Calculated properties

We ran MACE-MPA-0 (machine-learned potential) on a neutral Nb vacancy in Nb2RuIr9 [P4/mmm] (48-atom cell, from the pure elements) and found that its formation energy E_f is 3.76 eV.
When cubic CrCo₃ [Pm3̄m, no. 221] is calculated with GGA-PBEsol, the spin polarisation near the Fermi level is -29.70 %, the modulus of rigidity (Hill average) is 166.3 GPa, the polycrystalline Young's modulus (Hill) is 390.0 GPa, the elastic constant C11 is 343.3 GPa, the elastic constant C12 is 125.7 GPa and the elastic constant C44 is 221.1 GPa.
We ran GGA-PBEsol on the orthorhombic Pt₃Ni₄(010) surface [Immm, no. 71] (5.4 Å film) and found that its net spin moment is 0.62 μB per atom.
We ran HSE on the orthorhombic Mg₈Au₃Sn₂(010) surface [Cmmm, no. 65] (13.7 Å film) and found that its computed electronic band gap is 0.00 eV.
When the cubic Mn₂As(110) surface [F4̄3m, no. 216] (5.8 Å film) is calculated with GGA-PBEsol (remark: doubtful), the net spin moment is 0.23 μB per atom.
We ran r2SCAN+D3(BJ) on the monoclinic Cu₈Al₃(100) surface [C2/m, no. 12] (11.9 Å film) and found that its E_vac − EF is 4.42 eV.
We ran PET-OMat-S (machine-learned potential) on LaY5C3Se3 [Cm] and found that its isotropic aggregate VS is 3.259 km s⁻¹ and its Debye temperature derived from elastic moduli is 389.6 K.
When Ga_Ge (site 1 of 3) in rhombohedral Sn₂Ge₃Te₅ [R3m, no. 160] (8.33% Ga) is calculated with optB88-vdW, the computed width of the largest electronic gap close to EF is 0.341 eV and the computed ε(lowest unoccupied) − ε(highest occupied) is 0.000 eV.